First-principles data

HSE06 gives C on B's site next to C on N's site in h-BN (P63/mmc) (at the measured lattice, charge +1, spin 1/2, about C2v symmetry, nucleus: B with 3 N at 1.43 to 1.51 Å, 2.85 Å from the atom with the most spin, mean of 2 alike) (remark: in a test radical the isotropic part was over 25% off the all-electron value) an isotropic ¹¹B hyperfine coupling a of -3.05 MHz and an axial ¹¹B hyperfine coupling b (A∥ = a + 2b) of -0.35 MHz.